First-principles data

α-Al<sub>2</sub>O<sub>3</sub>, substitutional Ca on the Al site paired with substitutional Ge on the Al site, charge -1, spin 1/2, about C3 symmetry, nucleus: Ca with 6 O at 2.07 to 2.29 Å, part of the defect, 2.88 Å from the atom with the most spin by hybrid DFT (HSE06) (remark: this charge is never the stable one; the isotropic part lacks core polarization) => smallest-magnitude principal value of the ⁴³Ca hyperfine tensor 0.48 MHz, ⁴³Ca hyperfine tensor eigenvalue of intermediate absolute value 0.81 MHz, largest-magnitude principal value of the ⁴³Ca hyperfine tensor 0.81 MHz